Simulation summary

Os2CoGe (#140) by r2SCAN meta-GGA -> net spin moment 0.00 μB/atom
Mn2Br3Cl (#4) by r²SCAN+U+rVV10 -> net spin moment 0.00 μB/atom
Na2CrReO6 (#14) by r²SCAN+U -> net spin moment 0.00 μB/atom
La3Co2Sn4Sb3 (#65) by r2SCAN meta-GGA -> net spin moment 0.00 μB/atom
Cs2Nb3Tc3S6 (#6) by r²SCAN+rVV10 -> net spin moment 0.00 μB/atom
Hf3Os5Ga2 (R-3m) by r2SCAN meta-GGA -> net spin moment 0.00 μB/atom
Sr7NbSi2N9 (P21/m) by r2SCAN meta-GGA -> net spin moment 0.00 μB/atom
KSnF5 (#123) by r²SCAN+rVV10 -> net spin moment 0.00 μB/atom
Cs2PoBr6 (#225) by r²SCAN+rVV10 -> net spin moment 0.00 μB/atom
CaC2-type barium carbide by r²SCAN+rVV10 -> net spin moment 0.00 μB/atom
FeRhSi (Pnma) by r2SCAN meta-GGA -> net spin moment 0.00 μB/atom
CoCu4 (#166) by r2SCAN meta-GGA -> net spin moment 0.36 μB/atom